We ran MACE-MPA-0 (machine-learned potential) on the Sc-Y-Ag compound ScY3Ag2 [P4/mmm] and found that its bulk modulus is 54 GPa.
When RbKCd2Cl4Br2 [I4/mmm] is calculated with DFT (LDA), the bulk modulus is 37 GPa.
We ran PET-MAD-S 1.6 (machine-learned potential) on Al6As5Sb [P3m1] and found that its bulk modulus is 65 GPa.
We ran hybrid DFT (HSE06) on InGa3As3Sb [Pm] and found that its bulk modulus is 61 GPa.
When the Au-Pd compound Au4Pd3 [I4/mmm] is calculated with DFT (PBEsol), the bulk modulus is 187 GPa.
We ran PET-OMAD-S (machine-learned potential) on Y4C2SSe [P-6m2] and found that its bulk modulus is 104 GPa.
When Y2C3N6 [C2/m] is calculated with DFT (PBEsol), the bulk modulus is 109 GPa.
When the Mg-Pd-Ga compound MgPd2Ga [Cmcm] is calculated with DFT (PBEsol), the bulk modulus is 133 GPa.
We ran DFT (PBEsol) on the niobium nickel silicide NbNiSi [P-62m] and found that its bulk modulus is 217 GPa.
We ran DFT (PBEsol) on the potassium sodium zinc antimonide KNaZn2Sb2 [P-3m1] and found that its bulk modulus is 27 GPa.
We ran PET-OMAD-S (machine-learned potential) on ordered HgSe0.8Te0.2 [R3m] and found that its bulk modulus is 47 GPa.
When V3Cu [Cmmm] is calculated with PET-OMat-S (machine-learned potential), the bulk modulus is 162 GPa.